DFT results

LaCo2AsN (Cmcm), (100) surface, 7.5 Å film by WC -> electronic DOS in a window of about ±0.2 eV centered on the Fermi energy 0.855 states/eV per atom, spin polarization around the Fermi energy -5.60 %, maximum atom-resolved spin moment 0.796 Bohr magnetons
Na6P2SbSe7 (R3m, rhombohedral), far pair by DFT-HSE06 -> calculated max. energy gap near EF 0.707 eV, calculated E_gap (HOMO-LUMO) 0.152 eV, net magnetic moment of the simulation cell (spin only) 2 Bohr magnetons, maximum atom-resolved spin moment 0.441 Bohr magnetons
Ti7Sn4 (C2/m, monoclinic), Bi incorporated on the Sn sublattice (Bi_Sn) (10-fold site), 1 in 12 by DFT-r2SCAN -> a-axis length 9.878 angstrom, unit cell dimension b 5.705 angstrom, cell length c 8.122 angstrom, mean dopant-site bond length (CN = 10) 2.888 angstrom, volumetric strain based on volume per atom 0.446 %
ScTi2Ru3 (P4/mmm, tetragonal) by r²SCAN+SOC -> atomic volume 15.0 Å³ per atom